First-principles data

Fe2Gd5B6 (0001) surface (space group R-3m, no. 166), terminated by 2 Gd over Fe and, on the other side, terminated by Gd over 2 Gd | r2SCAN | mean surface energy 0.85 J/m² | mean tensile surface stress averaged over directions 1.2 N/m
Mn (211) surface (space group I-43m, no. 217), terminated by 4 Mn (out of 6 Mn) over 2 Mn and, on the other side, terminated by 2 Mn (out of 6 Mn) over Mn | r2SCAN | mean surface energy 1.67 J/m² | mean tensile surface stress averaged over directions 1.4 N/m
Bi3In3Sr2 (010) surface (space group Pmmm, no. 47), terminated by In3Bi over Sr2Bi2 and, on the other side, terminated by Sr2Bi2 over In3Bi | r2SCAN+rVV10 | mean surface energy 0.58 J/m² | mean tensile surface stress averaged over directions 1.0 N/m
InZnON (011) surface (space group Pmc21, no. 26), terminated by half a plane of O over In and, on the other side, terminated by half a plane of O over Zn | r2SCAN | mean surface energy 1.51 J/m² | mean tensile surface stress averaged over directions 0.1 N/m
ZnPt2PdMg2Sc2 (001) surface (space group P-4m2, no. 115), terminated by half a plane of PtZn over ScMg | r2SCAN | mean surface energy 1.46 J/m² | mean tensile surface stress averaged over directions 0.7 N/m
CdAs2 (space group I4122), (211) surface, ending in half a plane of Cd over As | r2SCAN+rVV10 | mean surface energy 0.78 J/m² | mean tensile surface stress averaged over directions 0.4 N/m
CoFeSrGe2 (103) surface (space group I-4m2, no. 119), terminated by Fe over Ge and, on the other side, terminated by Co over Ge | r2SCAN | mean surface energy 0.94 J/m² | mean tensile surface stress averaged over directions 0.0 N/m
MnP2O6 (space group C2/c), (001) surface, ending in 2 O over O and P | r2SCAN+U | mean surface energy 0.80 J/m² | empty surface states below conduction bottom 0.37 eV | mean tensile surface stress averaged over directions -0.1 N/m